First-principles data

Q: What does r²SCAN give for BaAl₂O₄ (barium aluminum oxide) (P6₃22, #182)?
A: The heat of formation is -3.3 eV atom⁻¹.
Experimentally, BaAl2O4 (P63) has a formation enthalpy of -557.88 kcal/mol (298 K).